Calculated properties

c-BN, C substitutional on N neighboring a C substitutional on N, charge -1, spin 1/2, about C2v symmetry, nucleus: B with 2 N at 1.55 Å and 2 C at 1.62 Å, 1.62 Å from the atom with the most spin by PBEsol on HSE06 geometries → ¹¹B isotropic HFCC -11.0 MHz, dipolar hyperfine coupling T of ¹¹B (A∥ = a$_{iso}$ + 2T) 13.1 MHz, boron-11 quadrupole coupling constant (QCC) -0.53 MHz, spin density integrated over the atom's Voronoi cell 0.116 electrons